Relaxed structures from a DFT study of Si on P's site at the P core of the 30° Shockley partial in GaP (F-43m)

They can include metastable forms and reference structures, such as a clean host or a free molecule. Learned potentials proposed many of the starting structures, and made any amorphous part.

The defect in the dipole's cell (Ga288P287Si, charge -3), relaxed in r2SCAN:
576
Lattice="20.6184 -18.908 0.9328 19.5518 18.908 -0.8187 0 0 15.4207" pbc="T T T"
P 12.013 9.043 -0.343
Ga 27.626 9.842 -0.275
P 16.534 5.895 -0.175
Ga 25.442 6.679 -0.196
P 18.74 9.034 -0.155
P 25.414 9.032 -0.199
Ga 14.256 9.821 -0.223
P 14.282 12.189 -0.197
Ga 16.591 3.533 -0.114
Ga 23.287 3.534 -0.093
P 23.225 5.891 -0.145
Ga 18.762 6.675 -0.144
Ga 20.968 9.82 -0.148
P 20.971 12.178 -0.113
Ga 16.524 12.969 -0.124
Ga 23.197 12.97 -0.136
P 23.22 15.324 -0.061
Ga 14.617 0.381 0.032
P 16.581 15.329 -0.04
Ga 18.824 16.131 -0.013
P 12.471 -0.436 0.118
Ga 25.824 -2.747 0.23
Ga 12.472 -2.802 0.263
P 28.166 -6.671 0.391
Ga 10.328 -6.054 0.428
P 30.423 -3.448 0.389
Ga 30.406 -5.837 0.482
P 10.338 -3.759 0.45
P 8.075 -6.735 0.577
Ga 5.885 -2.768 0.722
Ga 32.691 -2.701 0.827
P 5.911 -0.406 0.906
Ga 3.767 0.401 0.938
P 39.602 -0.408 1.063
Ga 37.415 0.397 1.12
P 32.863 -0.354 1.229
P 4.06 2.76 1.175
Ga 6.348 3.505 1.278
P 6.388 5.887 1.342
Ga 33.164 3.604 1.443
P 33.202 5.951 1.477
Ga 8.643 6.649 1.51
P 11.009 2.702 1.637
P 30.95 2.888 1.609
Ga 28.759 6.734 1.61
P 28.747 9.073 1.63
Ga 10.892 9.856 1.561
Si 9.209 -0.603 1.689
Ga 13.215 3.532 1.734
P 13.171 5.901 1.659
P 26.56 5.903 1.724
Ga 15.402 6.681 1.738
P 15.388 9.045 1.718
Ga 24.3 9.816 1.738
P 17.731 2.747 1.836
P 24.405 2.748 1.84
Ga 19.947 3.531 1.847
Ga 26.613 3.543 1.776
P 19.887 5.89 1.791
Ga 22.108 6.674 1.783
P 22.079 9.029 1.775
Ga 17.623 9.824 1.77
P 17.635 12.184 1.805
P 24.294 12.163 1.771
Ga 19.868 12.973 1.825
P 28.883 -0.39 1.882
Ga 24.533 0.389 1.938
P 19.909 15.331 1.905
Ga 22.14 16.135 1.889
P 15.696 -0.404 1.995
P 22.324 -0.403 1.975
Ga 11.307 0.351 2.002
Ga 17.883 0.389 1.972
P 18.002 -16.141 2.124
Ga 20.231 -15.346 2.099
P 20.234 -3.544 2.106
Ga 15.78 -2.762 2.115
Ga 22.454 -2.761 2.11
P 20.295 -12.982 2.17
Ga 15.865 -12.18 2.222
Ga 22.532 -12.201 2.187
P 15.869 -9.826 2.243
P 22.55 -9.835 2.208
Ga 18.089 -9.043 2.203
P 18.068 -6.686 2.185
P 24.777 -6.692 2.225
Ga 13.619 -5.923 2.244
Ga 20.289 -5.903 2.172
P 13.588 -3.571 2.191
P 26.97 -3.536 2.2
Ga 29.202 -2.709 2.24
Ga 30.936 0.63 2.241
Ga 24.788 -9.058 2.259
Ga 27.013 -5.899 2.293
Ga 9.206 -2.879 2.338
P 29.278 -9.869 2.396
Ga 11.433 -9.097 2.351
P 11.429 -6.77 2.357
P 31.53 -6.667 2.444
Ga 6.958 -5.949 2.525
P 6.976 -3.623 2.592
Ga 33.782 -5.912 2.653
P 33.833 -3.549 2.737
Ga 36.1 -2.778 2.83
Ga 7.283 0.326 2.796
P 2.68 -0.405 2.854
Ga 0.505 0.401 2.913
P 36.324 -0.419 3.034
Ga 34.137 0.362 3.13
P 7.496 2.7 3.201
P 34.244 2.752 3.328
Ga 32.099 6.728 3.427
Ga 9.782 3.424 3.493
Ga 29.885 3.702 3.548
P 9.778 5.832 3.464
P 29.859 6.023 3.54
P 12.015 9.046 3.514
Ga 12.01 6.661 3.561
Ga 14.256 9.828 3.634
Ga 27.635 9.844 3.578
P 14.371 2.743 3.697
P 27.726 2.76 3.698
Ga 16.589 3.532 3.744
P 16.535 5.896 3.68
P 23.23 5.892 3.71
Ga 18.763 6.676 3.713
Ga 25.447 6.688 3.657
P 18.743 9.036 3.7
P 25.419 9.04 3.655
Ga 20.971 9.824 3.707
P 14.277 12.197 3.661
P 20.979 12.182 3.74
Ga 16.521 12.972 3.737
Ga 23.206 12.979 3.713
Ga 27.799 0.377 3.826
P 21.074 2.745 3.786
Ga 23.286 3.534 3.762
P 16.572 15.333 3.827
P 23.246 15.334 3.783
Ga 18.815 16.132 3.849
P 19.001 -0.399 3.913
P 25.605 -0.403 3.904
Ga 14.555 0.382 3.899
Ga 21.204 0.387 3.893
P 21.326 -16.139 4.019
Ga 23.579 -15.352 4.041
Ga 19.107 -2.757 4.024
P 12.384 -0.415 3.965
Ga 16.901 -15.348 4.07
P 16.962 -12.983 4.135
P 23.643 -12.984 4.116
Ga 19.186 -12.196 4.106
P 19.2 -9.833 4.13
Ga 21.429 -9.051 4.132
P 21.411 -6.689 4.11
Ga 16.948 -5.901 4.113
Ga 23.642 -5.909 4.137
P 16.898 -3.545 4.052
P 23.587 -3.549 4.062
Ga 12.445 -2.774 4.101
Ga 25.814 -2.755 4.094
Ga 25.897 -12.221 4.194
P 25.918 -9.844 4.199
Ga 14.757 -9.042 4.182
P 14.736 -6.692 4.17
P 28.17 -6.67 4.245
P 30.436 -3.445 4.24
P 12.546 -9.842 4.269
Ga 28.161 -9.054 4.299
Ga 10.308 -5.963 4.278
Ga 30.41 -5.836 4.335
P 10.281 -3.643 4.266
P 8.078 -6.725 4.427
Ga 5.923 -2.751 4.545
Ga 32.727 -2.734 4.671
P 6.035 -0.394 4.697
Ga 31.004 0.627 4.723
Ga 3.861 0.387 4.763
P 39.567 -0.406 4.943
Ga 37.374 0.396 5.008
P 4.08 2.756 5.022
P 33.05 -0.413 5.076
Ga 6.369 3.495 5.116
P 6.396 5.881 5.196
Ga 33.184 3.61 5.278
P 33.21 5.955 5.333
P 30.986 2.872 5.426
Ga 8.649 6.646 5.357
Ga 10.892 9.857 5.415
P 9.083 -0.563 5.522
P 10.977 2.679 5.492
P 13.16 5.884 5.514
Ga 28.756 6.748 5.492
P 28.745 9.087 5.497
Ga 13.193 3.509 5.588
Ga 26.605 3.55 5.613
P 19.889 5.892 5.647
P 26.557 5.91 5.58
Ga 15.393 6.672 5.592
Ga 22.111 6.678 5.637
P 15.386 9.038 5.571
P 22.084 9.035 5.63
Ga 17.622 9.82 5.625
Ga 24.306 9.827 5.593
P 24.304 12.178 5.624
P 29.061 -0.34 5.728
P 17.73 2.749 5.693
P 24.399 2.75 5.696
Ga 19.947 3.532 5.704
P 17.64 12.181 5.658
Ga 19.874 12.973 5.676
Ga 22.159 16.137 5.732
P 15.675 -0.399 5.847
P 22.302 -0.405 5.844
Ga 17.869 0.39 5.825
Ga 24.501 0.39 5.817
P 19.924 15.331 5.754
Ga 11.167 0.315 5.86
P 17.993 -16.142 5.984
Ga 20.226 -15.347 5.956
P 20.294 -12.983 6.026
Ga 22.531 -12.198 6.043
P 18.065 -6.684 6.045
Ga 20.286 -5.903 6.031
P 13.565 -3.552 6.038
P 20.229 -3.544 5.967
Ga 15.764 -2.757 5.969
Ga 22.449 -2.762 5.969
Ga 15.87 -12.176 6.077
P 15.87 -9.822 6.102
P 22.553 -9.832 6.063
Ga 24.792 -9.053 6.112
Ga 18.089 -9.041 6.062
P 24.786 -6.685 6.079
Ga 13.609 -5.904 6.097
Ga 27.024 -5.888 6.146
P 26.993 -3.519 6.052
Ga 29.231 -2.677 6.088
Ga 11.423 -9.065 6.205
P 11.41 -6.729 6.202
Ga 9.182 -2.766 6.196
P 29.281 -9.871 6.25
P 31.528 -6.666 6.301
Ga 6.969 -5.924 6.373
P 6.979 -3.59 6.444
Ga 33.779 -5.91 6.519
P 33.822 -3.545 6.616
Ga 36.086 -2.767 6.697
P 2.729 -0.402 6.678
Ga 7.297 0.31 6.707
Ga 0.546 0.399 6.749
P 36.258 -0.403 6.93
Ga 34.053 0.42 7.05
P 7.502 2.691 7.058
P 34.234 2.784 7.193
Ga 9.778 3.431 7.348
P 9.776 5.835 7.319
Ga 32.092 6.729 7.279
Ga 29.892 3.599 7.383
P 29.874 5.954 7.386
Ga 12.009 6.659 7.415
P 12.016 9.044 7.368
Ga 27.629 9.864 7.433
P 27.708 2.776 7.542
P 16.531 5.893 7.535
Ga 25.443 6.688 7.514
P 25.418 9.044 7.511
Ga 14.258 9.822 7.488
P 14.284 12.19 7.514
Ga 27.876 0.423 7.619
P 14.359 2.74 7.553
P 21.072 2.745 7.644
Ga 16.58 3.53 7.599
Ga 23.286 3.537 7.619
P 23.226 5.895 7.566
Ga 18.76 6.675 7.567
P 18.742 9.036 7.555
Ga 20.971 9.824 7.561
P 20.98 12.183 7.596
Ga 16.528 12.97 7.587
Ga 23.207 12.981 7.567
P 23.243 15.336 7.641
P 25.665 -0.392 7.729
Ga 14.518 0.379 7.748
P 16.589 15.33 7.672
Ga 18.834 16.131 7.699
P 12.338 -0.411 7.819
P 18.974 -0.399 7.776
Ga 21.18 0.386 7.757
P 21.338 -16.14 7.868
Ga 23.59 -15.354 7.882
Ga 16.903 -15.345 7.931
P 16.881 -3.541 7.909
P 23.596 -3.544 7.913
Ga 19.094 -2.757 7.881
Ga 25.825 -2.746 7.94
P 16.963 -12.981 7.991
P 23.647 -12.986 7.967
Ga 19.189 -12.196 7.962
Ga 25.899 -12.219 8.04
P 19.204 -9.833 7.984
Ga 14.749 -9.038 8.037
Ga 21.433 -9.05 7.987
P 14.722 -6.684 8.025
P 21.417 -6.688 7.963
Ga 16.938 -5.898 7.97
Ga 23.648 -5.906 7.989
Ga 12.433 -2.764 7.962
P 12.532 -9.829 8.123
P 25.918 -9.843 8.052
P 28.167 -6.672 8.101
Ga 10.296 -5.928 8.13
P 10.259 -3.602 8.122
P 30.423 -3.449 8.099
Ga 28.162 -9.055 8.151
Ga 30.406 -5.837 8.192
P 8.073 -6.708 8.281
Ga 5.917 -2.756 8.408
Ga 32.691 -2.702 8.538
P 6.021 -0.397 8.586
Ga 3.848 0.391 8.618
P 39.619 -0.408 8.784
Ga 37.427 0.395 8.837
P 32.861 -0.356 8.94
P 4.076 2.759 8.875
Ga 6.36 3.505 8.958
P 6.393 5.887 9.046
Ga 33.164 3.602 9.152
P 33.204 5.949 9.185
Ga 8.647 6.648 9.211
P 30.951 2.888 9.318
Ga 28.761 6.745 9.319
P 28.744 9.088 9.339
Ga 10.893 9.855 9.27
P 10.972 2.686 9.351
Ga 13.189 3.511 9.445
P 13.158 5.885 9.371
P 26.562 5.909 9.433
Ga 15.392 6.671 9.448
P 15.385 9.038 9.428
Ga 24.304 9.825 9.448
P 9.079 -0.548 9.514
P 17.719 2.746 9.548
P 24.407 2.751 9.549
Ga 26.614 3.548 9.486
P 19.884 5.889 9.502
Ga 22.107 6.676 9.494
P 22.082 9.033 9.485
Ga 17.621 9.821 9.48
P 17.639 12.184 9.516
P 24.3 12.176 9.481
Ga 19.874 12.974 9.533
P 28.884 -0.391 9.591
Ga 24.535 0.391 9.647
Ga 19.94 3.529 9.558
P 19.926 15.334 9.615
Ga 22.164 16.138 9.594
P 15.622 -0.397 9.716
P 22.328 -0.403 9.682
Ga 11.164 0.33 9.737
Ga 17.832 0.387 9.687
P 18.008 -16.143 9.835
Ga 20.237 -15.349 9.807
P 20.234 -3.545 9.815
Ga 15.749 -2.754 9.829
Ga 22.455 -2.761 9.819
P 20.299 -12.985 9.88
Ga 15.866 -12.179 9.931
Ga 22.535 -12.202 9.895
P 22.552 -9.837 9.918
Ga 18.09 -9.043 9.913
P 18.068 -6.686 9.893
P 24.779 -6.692 9.934
Ga 20.29 -5.903 9.882
P 13.545 -3.544 9.904
P 26.972 -3.537 9.909
Ga 29.202 -2.709 9.95
P 15.87 -9.825 9.95
Ga 24.79 -9.057 9.966
Ga 13.599 -5.896 9.957
Ga 27.014 -5.9 10.002
Ga 30.935 0.63 9.951
P 29.28 -9.87 10.106
Ga 11.414 -9.038 10.061
P 11.387 -6.688 10.069
Ga 9.168 -2.766 10.073
P 31.531 -6.668 10.155
Ga 6.965 -5.934 10.232
P 6.975 -3.601 10.302
Ga 33.783 -5.913 10.364
P 33.835 -3.549 10.447
Ga 36.102 -2.78 10.54
Ga 7.253 0.361 10.549
P 2.749 -0.4 10.557
Ga 0.552 0.396 10.622
P 36.325 -0.42 10.743
Ga 34.137 0.361 10.839
P 7.481 2.72 10.912
P 34.247 2.75 11.036
Ga 32.097 6.732 11.125
Ga 9.766 3.433 11.202
P 9.772 5.835 11.178
P 29.859 6.025 11.246
P 12.014 9.042 11.225
Ga 29.886 3.703 11.256
Ga 12.007 6.656 11.273
Ga 14.255 9.825 11.344
Ga 27.636 9.849 11.289
P 14.348 2.734 11.412
P 27.727 2.761 11.406
P 16.526 5.887 11.392
P 23.23 5.893 11.419
Ga 18.756 6.671 11.423
Ga 25.447 6.691 11.367
P 18.74 9.033 11.41
P 25.419 9.044 11.365
Ga 20.97 9.822 11.417
P 14.277 12.195 11.371
Ga 16.522 12.971 11.445
Ga 23.209 12.976 11.426
Ga 27.8 0.378 11.535
P 21.074 2.745 11.494
Ga 16.576 3.523 11.457
Ga 23.286 3.534 11.47
P 20.98 12.182 11.452
P 16.575 15.332 11.535
P 23.248 15.335 11.503
P 18.998 -0.401 11.606
P 25.607 -0.404 11.612
Ga 14.47 0.375 11.639
Ga 21.202 0.386 11.594
Ga 18.82 16.131 11.555
P 21.338 -16.141 11.727
Ga 23.589 -15.355 11.74
Ga 19.103 -2.759 11.728
P 12.255 -0.414 11.737
Ga 16.904 -15.35 11.778
P 16.964 -12.985 11.842
P 23.647 -12.987 11.824
Ga 19.189 -12.198 11.814
P 19.202 -9.835 11.837
Ga 21.431 -9.052 11.841
P 21.413 -6.691 11.818
Ga 16.946 -5.902 11.817
Ga 23.644 -5.91 11.846
P 23.589 -3.55 11.769
P 16.893 -3.546 11.752
Ga 12.424 -2.765 11.841
Ga 25.816 -2.755 11.803
Ga 25.897 -12.215 11.894
P 25.918 -9.84 11.906
Ga 14.757 -9.041 11.885
P 14.733 -6.69 11.868
P 30.436 -3.445 11.949
P 12.544 -9.835 11.956
Ga 28.162 -9.053 12.007
P 28.17 -6.67 11.955
Ga 10.274 -5.897 12.018
Ga 30.411 -5.835 12.045
P 10.223 -3.541 12.036
P 8.067 -6.716 12.142
Ga 5.931 -2.782 12.273
Ga 32.726 -2.734 12.38
P 6.087 -0.418 12.445
Ga 31.002 0.628 12.431
Ga 3.891 0.393 12.496
P 39.577 -0.406 12.639
Ga 37.38 0.396 12.71
P 4.08 2.762 12.735
P 33.048 -0.413 12.784
Ga 6.352 3.528 12.824
P 6.391 5.901 12.903
Ga 33.184 3.609 12.982
P 33.21 5.954 13.032
P 30.986 2.872 13.134
Ga 8.646 6.654 13.071
Ga 10.892 9.858 13.126
P 10.94 2.663 13.217
P 13.148 5.87 13.229
Ga 28.755 6.743 13.2
P 28.745 9.081 13.205
Ga 13.18 3.491 13.307
Ga 26.605 3.548 13.322
P 26.556 5.907 13.288
Ga 15.386 6.662 13.304
Ga 22.109 6.675 13.347
P 15.381 9.031 13.281
P 22.081 9.031 13.34
Ga 17.617 9.815 13.335
Ga 24.303 9.819 13.305
P 24.295 12.169 13.342
P 29.06 -0.34 13.438
P 17.731 2.746 13.399
P 24.399 2.748 13.404
Ga 19.948 3.53 13.411
P 19.888 5.89 13.356
P 17.636 12.177 13.368
Ga 19.87 12.97 13.387
Ga 22.151 16.135 13.449
P 15.692 -0.407 13.53
P 22.305 -0.406 13.545
Ga 17.882 0.388 13.517
Ga 24.503 0.389 13.523
P 19.918 15.329 13.465
P 17.996 -16.142 13.692
Ga 20.229 -15.348 13.663
P 20.295 -12.983 13.735
P 18.067 -6.686 13.748
Ga 20.288 -5.904 13.737
P 13.575 -3.567 13.744
P 20.231 -3.546 13.67
Ga 15.772 -2.765 13.674
Ga 22.45 -2.763 13.676
Ga 11.147 0.329 13.724
Ga 15.871 -12.178 13.782
Ga 22.532 -12.199 13.751
P 15.871 -9.824 13.804
P 22.553 -9.833 13.773
Ga 24.792 -9.054 13.822
Ga 18.091 -9.043 13.767
P 24.785 -6.685 13.789
Ga 13.616 -5.919 13.803
P 26.993 -3.519 13.762
Ga 29.231 -2.677 13.798
Ga 11.427 -9.084 13.895
P 11.418 -6.751 13.885
Ga 27.024 -5.888 13.856
P 29.28 -9.866 13.961
P 31.528 -6.666 14.011
Ga 6.962 -5.952 14.098
Ga 9.174 -2.872 14.074
Ga 33.779 -5.91 14.228
P 6.956 -3.616 14.186
P 33.822 -3.545 14.324
Ga 36.084 -2.766 14.404
P 2.718 -0.403 14.386
Ga 0.535 0.4 14.45
Ga 7.077 0.37 14.456
P 36.256 -0.401 14.631
P 9.167 -0.602 14.743
Ga 34.05 0.422 14.756
P 7.463 2.719 14.768
P 34.232 2.787 14.901
P 9.767 5.837 15.035
Ga 32.096 6.715 14.981
Ga 9.768 3.437 15.081
Ga 29.891 3.594 15.092
P 29.874 5.949 15.094
Ga 12.006 6.658 15.13
Ga 27.874 0.422 15.33
P 14.374 2.737 15.263
P 27.707 2.774 15.252
P 25.662 -0.393 15.44
P 21.074 2.744 15.352
P 18.99 -0.401 15.471
Ga 21.191 0.385 15.46
P 21.333 -16.139 15.579
Ga 23.583 -15.352 15.6
Ga 16.902 -15.343 15.639
P 16.895 -3.549 15.611
P 23.595 -3.544 15.623
Ga 19.104 -2.759 15.586
P 16.961 -12.98 15.7
P 23.644 -12.985 15.678
Ga 19.187 -12.195 15.671
P 19.202 -9.832 15.693
Ga 14.753 -9.05 15.742
Ga 21.431 -9.05 15.697
P 14.733 -6.698 15.727
P 21.415 -6.687 15.673
Ga 16.945 -5.905 15.675
Ga 23.647 -5.906 15.7
Ga 25.895 -12.216 15.757
P 12.539 -9.848 15.817
P 25.916 -9.841 15.764
Ga 28.16 -9.053 15.864
